Computed values

Compound; Space group; Theory; Work function Φ [eV]
Ti5Rh (101); Cmcm; r2SCAN; 3.96